Computed values

InGa<sub>3</sub>TeSe<sub>3</sub> [P3m1], substitutional phosphorus on the selenium site (P<sub>Se</sub>) (site 2 of 3), 1 in 12; MACE-MPA-0+D3(BJ) (machine-learned potential); energy of substitution 1.36 eV